{"compound": "monoclinic KCN", "space_group": "#9", "method": "PBEsol", "volume [A^3/atom]": 22.4}
{"compound": "monoclinic Cu2Co2TiSnSe8", "space_group": "#12", "method": "r2SCAN", "volume [A^3/atom]": 20.1}
{"compound": "rhombohedral Cs2InBiI6", "space_group": "#148", "method": "r²SCAN+D3(BJ)", "volume [A^3/atom]": 48.0}
{"compound": "monoclinic SrPt2InSb", "space_group": "#11", "method": "r2SCAN", "volume [A^3/atom]": 23.2}
{"compound": "monoclinic MgHgPb2As4", "space_group": "#5", "method": "PET-OMat-S (machine-learned potential)", "volume [A^3/atom]": 30.8}
{"compound": "tetragonal Ba2Cu3BiO6", "space_group": "#123", "method": "PBEsol", "volume [A^3/atom]": 14.8}
{"compound": "orthorhombic Pd8AuSn2", "space_group": "#71", "method": "MACE-MPA-0 (machine-learned potential)", "volume [A^3/atom]": 17.1}
{"compound": "orthorhombic CoRu3Ni3", "space_group": "#44", "method": "PET-OMat-S (machine-learned potential)", "volume [A^3/atom]": 12.2}
{"compound": "orthorhombic HfZr2Rh3", "space_group": "#71", "method": "PBEsol", "volume [A^3/atom]": 17.5}
{"compound": "rhombohedral KBiSeTe", "space_group": "#160", "method": "HSE06", "volume [A^3/atom]": 33.7}
{"compound": "Zr8Cu", "space_group": "I4/mmm", "method": "EAM (force field)", "volume [A^3/atom]": 22.3}
{"compound": "Rb2AgRhCl6", "space_group": "P-3m1", "method": "PET-OMat-S+D3(BJ) (machine-learned potential)", "volume [A^3/atom]": 27.2}
{"compound": "In5GaP2Sb4", "space_group": "Cm", "method": "N12", "volume [A^3/atom]": 30.2}
{"compound": "monoclinic Sr5CaSSe3Te2", "space_group": "#8", "method": "SG4", "volume [A^3/atom]": 30.7}
{"compound": "monoclinic Ga2Te5", "space_group": "#12", "method": "r²SCAN+D3(BJ)", "volume [A^3/atom]": 32.1}
{"compound": "CoMnVS4", "space_group": "Cm", "method": "PET-OMat-S (machine-learned potential)", "volume [A^3/atom]": 14.2}
{"compound": "TaAg2Cu", "space_group": "P4/mmm", "method": "N12", "volume [A^3/atom]": 15.8}
{"compound": "monoclinic TaMo", "space_group": "#12", "method": "EAM (force field)", "volume [A^3/atom]": 16.7}
{"compound": "NiAl6", "space_group": "R-3", "method": "EAM (force field)", "volume [A^3/atom]": 14.9}
{"compound": "orthorhombic Nb3VAu2", "space_group": "#38", "method": "PET-OMat-S (machine-learned potential)", "volume [A^3/atom]": 17.2}
{"compound": "monoclinic Na2AgI3", "space_group": "#12", "method": "MACE-MPA-0 (machine-learned potential)", "volume [A^3/atom]": 32.9}
{"compound": "tetragonal LaRhGa4Si2", "space_group": "#123", "method": "PET-OMat-S (machine-learned potential)", "volume [A^3/atom]": 18.8}
{"compound": "monoclinic AlNbO4", "method": "SevenNet-0+D3(BJ) (machine-learned potential)", "volume [A^3/atom]": 12.0}
{"compound": "tetragonal NaBH4", "space_group": "#137", "method": "BEEF-vdW", "volume [A^3/atom]": 9.3}